Calculations on Ti₂NbGa (space group #63) with r²SCAN yield a computed electronic band gap of 0.00 eV.
Calculations on a rhombohedral LiPb (11-20) contact on hexagonal SrIn₂P₂ (10-10), fit 4 with r²SCAN+rVV10 with HSE06 band edges (remark: this method failed a lab check: a barrier's change between two metals on one substrate) yield an n-type barrier height of 1.30 eV and a p-type barrier height of -0.293 eV.
Calculations on cubic Nb₃Ge (111)/rhombohedral Bi₂Te₃ (0001) with r²SCAN+rVV10 yield a minimum interfacial distance of 2.85 angstrom and an interface dipole Δ of -0.585 eV.
With r²SCAN+rVV10, we obtain for monoclinic NdS₂ (100)/cubic InP (100) a work of separation of 1.07 J/m^2, a minimum interfacial distance of 2.71 angstrom and an interface dipole Δ of 0.252 eV.
With r²SCAN+rVV10 with HSE06 band edges, we obtain for a film of Ag (111) on wurtzite-type ZnO (11−20) an n-type barrier height of 0.356 eV. When Ag on ZnO is measured, the Schottky barrier for electrons is 0.8 eV ((0001) face, O-terminated, n-type).
Calculations on P-62m Pd2Si(11-21) on P21 Te2O5(001) with r²SCAN+rVV10 with HSE06 band edges (remark: this method failed a lab check: a barrier's change between two metals on one substrate) yield an n-type barrier height of 0.549 eV and a p-type barrier height of 2.79 eV.
Calculations on trigonal SrMg₂N₂ (0001)/hexagonal ZnO (10-10) with r²SCAN+rVV10 yield a work of separation of 1.67 J/m^2, a minimum interfacial distance of 2.01 angstrom and an interface dipole Δ of -1.65 eV.
With r²SCAN+rVV10, we obtain for cubic ScNiSb (110)/B3 AlSb (110) a work of separation of 2.03 J/m^2, a minimum interfacial distance of 2.61 angstrom and an interface dipole Δ of -0.142 eV.
Calculations on tetragonal CuGaS₂ (101)/cubic Na₂Se (111) with r²SCAN+rVV10 yield a work of separation of 0.432 J/m^2, a minimum interfacial distance of 2.27 angstrom and an interface dipole Δ of 1.67 eV.
Calculations on the Ba₃Hf–a-Al₂O₃ interface with r²SCAN (remark: a learned potential made the glass) yield a Φm of the separated electrode of 2.33 eV.
With r²SCAN+rVV10 with HSE06 band edges, we obtain for the SnSb₂Te₄/GeS vdW heterojunction a conduction band step from GeS to SnSb₂Te₄ of -1.30 eV.
Calculations on orthorhombic CuSbS₂ (001)/monoclinic As₂Te₃ (001) with r²SCAN+rVV10 yield a work of separation of 0.359 J/m^2, a minimum interfacial distance of 3.05 angstrom and an interface dipole Δ of -0.104 eV.
Calculations on Mg(0001) on C-ended W2C(110) (ζ-Fe2N structure) with r²SCAN+rVV10 yield a work of separation of 2.38 J/m^2, a work of adhesion Wad (at most 2γ_metal) of 1.33 J/m^2, a wetting angle of 0 degrees and an equilibrium interfacial distance d0 of 1.77 angstrom.
Calculations on P63/mmc NbSe2(0001) on I-42d CuPN2(100) with r²SCAN+rVV10 (remark: this method failed a lab check: work of separation) yield a work of separation of 0.625 J/m^2.
Calculations on tetragonal Na₂HgO₂ (110) on top of cubic BaSnO₃ (110) with r²SCAN+rVV10 with HSE06 band edges yield a valence band step from BaSnO₃ to Na₂HgO₂ of 0.521 eV and a conduction band step from BaSnO₃ to Na₂HgO₂ of 0.727 eV.
With r²SCAN+rVV10, we obtain for cubic BaS (100)/cubic SrTiO₃ (100) a work of separation of 0.666 J/m^2, a minimum interfacial distance of 2.46 angstrom and an interface dipole Δ of -0.728 eV.
With r²SCAN+rVV10 with HSE06 band edges, we obtain for a film of Pt (111) on M′-fergusonite-type YTaO₄ (−111) an n-type barrier height of 2.62 eV.
Calculations on Ti₅Si₂Sb₂ (space group #64) (partner: Mg(0001), face: (0 0 1)) with r²SCAN+rVV10 yield a work of adhesion to Mg(0001) (r2SCAN+rVV10) of 1.58 J/m^2.
Calculations on B1 KF (100) on top of cubic CsPbBr₃ (100) with r²SCAN+rVV10 with HSE06 band edges yield a valence band step from CsPbBr₃ to KF of -3.86 eV and a conduction band step from CsPbBr₃ to KF of 3.51 eV.
With r²SCAN+rVV10, we obtain for monoclinic Te₂O₅ (100)/rhombohedral NaTmS₂ (0001) a work of separation of 0.742 J/m^2, a minimum interfacial distance of 2.13 angstrom and an interface dipole Δ of 5.14 eV.
With r²SCAN+rVV10, we obtain for cubic Ba₃SnO (110)/body-centered cubic Mo (110) a work of separation of 1.32 J/m^2, a minimum interfacial distance of 2.83 angstrom and a work function of Ba₃SnO minus that of Mo of -2.95 eV.
Calculations on Pnma ZrPtGe(100) on Fm-3m CaO(100) with r²SCAN+rVV10 (remark: this method failed a lab check: work of separation) yield a work of separation of 1.60 J/m^2.
With r²SCAN+rVV10, we obtain for GeSe monolayer contacted by Bi (01-12) a rigid work of separation of 0.442 J/m^2, a monolayer–substrate separation of 3.23 angstrom, a contact work function of 4.16 eV and a vacuum-level shift ΔE_vac upon sheet adsorption of 0.229 eV.
With r²SCAN+rVV10 with HSE06 band edges, we obtain for hexagonal Na₃As (10-11) on top of tetragonal CuGaS₂ (103) a valence band step from CuGaS₂ to Na₃As of 0.874 eV and a conduction band step from CuGaS₂ to Na₃As of -0.594 eV.
With r²SCAN+rVV10, we obtain for fcc Cu (100)/oP₁₀-CrB₄ (101) a work of separation of 3.26 J/m^2, a minimum interfacial distance of 2.09 angstrom and a work function of Cu minus that of CrB₄ of -0.688 eV.
Calculations on Fm-3m Ir(111) on Pnma Pt2Ge3(100) with r²SCAN+rVV10 yield a work of separation of 3.42 J/m^2, a minimum interfacial distance of 2.36 angstrom and a work function of Ir minus that of Pt₂Ge₃ of 0.798 eV.
With r²SCAN+rVV10, we obtain for Fm-3m Cu(111) on P-3m1 Ho2O2Se(0001) a minimum interfacial distance of 2.10 angstrom and an interface dipole Δ of 1.35 eV.
With PBEsol, we obtain for ordered Sr₀.₅Ca₀.₅Al₂ (space group #44) a crystallographic density Dx of 2.80 g/cm^3, a formation energy with respect to competing phases of 33 meV/atom and a Fermi-level density of states of 0.32 per eV per atom.
Calculations on the a-Si₀.₈Y₀.₂O₁.₉/GaN insulator-semiconductor interface with r²SCAN (remark: a learned potential made the glass) yield a density of the dielectric of 2.66 g/cm^3 and an ε_inf (insulator) of 2.35.
Calculations on a Sr₀.₅Pb₀.₅HfO₃/BaSnO₃ heterostructure grown on BaSnO₃(001) with a dielectric-dependent hybrid with spin–orbit coupling yield a valence band step from BaSnO₃ to Sr₀.₅Pb₀.₅HfO₃ of 1.15 eV, a computed band gap of Sr₀.₅Pb₀.₅HfO₃ of 4.35 eV and a computed band gap of BaSnO₃ of 3.03 eV.
Calculations on cubic Ge (111)/rhombohedral Al₂O₃ (0001) with r²SCAN+rVV10 yield a work of separation of 0.788 J/m^2, a minimum interfacial distance of 1.99 angstrom and an interface dipole Δ of 1.17 eV.
With HSE06 with spin–orbit coupling, we obtain for an Al₀.₁₂₅Ga₀.₈₇₅As₀.₈₇₅Sb₀.₁₂₅/GaAs₀.₈₇₅Sb₀.₁₂₅ heterostructure grown on GaAs₀.₈₇₅Sb₀.₁₂₅(001) a conduction band step from Al₀.₁₂₅Ga₀.₈₇₅As₀.₈₇₅Sb₀.₁₂₅ to GaAs₀.₈₇₅Sb₀.₁₂₅ of -0.143 eV, a valence band step from GaAs₀.₈₇₅Sb₀.₁₂₅ to Al₀.₁₂₅Ga₀.₈₇₅As₀.₈₇₅Sb₀.₁₂₅ of -0.0657 eV, a computed band gap of Al₀.₁₂₅Ga₀.₈₇₅As₀.₈₇₅Sb₀.₁₂₅ of 1.20 eV and a computed band gap of GaAs₀.₈₇₅Sb₀.₁₂₅ of 0.993 eV.